Calculated properties

hydroxylated (101) face of α-cristobalite SiO<sub>2</sub> with 4.9 OH nm⁻² present as single silanols, band of the bend of OH bonded to Si (mixed with the Si-O stretch of OH bonded to Si; motion of the slab's own bonds; 5 modes per cell) at the reacting site after the step Hf-O-H* + ZrCl4 → Hf-O-ZrCl3* + HCl (earlier: HfCl4 binds at O-H and loses Cl as HCl, then H2O replaces the grafted group's Cl with OH, releasing HCl (three times)), lateral cell size 1.6 nm² by DFT (PBEsol) (remark: not checked against measurements; the product may have lower forms) → absolute IR intensity A per cell (E-field perpendicular to the surface) 230 km/mol